Simulation summary

r2SCAN+rVV10 gives a surface Al atom (bonded to F and 3 N; 1.7 Å below the adsorbate-free surface's top heavy atom; one of 2 alike) beside intact adsorbed SiCl4 on partially F-terminated AlN(0001) (three F to every four top Al atoms) (at a coverage of 1.00/nm²) (remark: the slab has an unscreened polarization field; at best metastable, as a reacted form is lower; a bond of the surface opens) a d_Al-F of 1.65 angstrom, a shortest Al–N bond length of 1.89 angstrom and a longest Al–N bond of 1.91 angstrom.